| Compound | System | Functional | Remark | Segregation energy (from the interior of Er3Si5) [eV] | Shift of the electron barrier (doped less clean) [eV] |
|---|---|---|---|---|---|
| Pt substituting for Er at the Er3Si5(0001)/Si(111) interface | 0.65×10¹⁴ cm⁻² | r2SCAN | another sort of site lies lower; an idealized interface; this method failed its lab check | 0.16 | 0.09 |